We ran r²SCAN+rVV10 on Ca2P [I4/mmm] and found that its average Bader volume of Ca is 15.6 Å3 and its average Bader volume of P is 41.0 Å3.
When PtAsS [P213] is calculated with DFT (r2SCAN), the average Bader volume of Pt is 18.7 Å3, the average Bader volume of As is 16.5 Å3 and the average Bader volume of S is 18.4 Å3.